DFT results

Crystal	Space group	Case	Functional	Remark	Result
Cu	Fm3̄m	freestanding 4.95 nm thick membrane with (111) surface orientation, made, at 300 K, for charge transport in the [12̄1] direction in a slab of 24 atomic planes	PBEsol on rescaled r²SCAN geometries	not checked against measurements	ballistic conductance per width (Fermi level shifted by -0.2 eV) 68.3 G₀/nm; ballistic conductance per width (Fermi level shifted by -0.1 eV) 68.6 G₀/nm; ballistic conductance per width (Fermi level shifted by +0.1 eV) 69.4 G₀/nm; ballistic conductance per width (Fermi level shifted by +0.2 eV) 69.4 G₀/nm
Mo	Im3̄m	freestanding 1.82 nm thick membrane with (111) surface orientation, made, at 300 K, for charge transport in the [101̄] direction in a slab of 20 atomic planes	PBEsol on rescaled r²SCAN geometries	not checked against measurements	ballistic conductance per width 9.74 G₀/nm; ballistic conductance per cross-sectional area 0.418 ×10¹⁵ S/m²; ratio to the bulk's ballistic conductance per area 0.338; ratio to the bulk's conductivity (at the same constant relaxation time) 0.143